First-principles data

Calculations on CdSiS3 (Pc) with TASK yield a theoretical energy difference ΔEg between the smallest direct and fundamental band gaps in TASK of 0.14 eV.
Calculations on Na5GaGe2 (P21/m) with TASK yield a theoretical energy difference ΔEg between the smallest direct and fundamental band gaps in TASK of 0.17 eV.
Calculations on Sn(SCN)F (Pnma) with TASK yield a theoretical energy difference ΔEg between the smallest direct and fundamental band gaps in TASK of 0.17 eV.
Calculations on Li2MgSnSe4 (I-4) with TASK yield a theoretical energy difference ΔEg between the smallest direct and fundamental band gaps in TASK of 0.04 eV.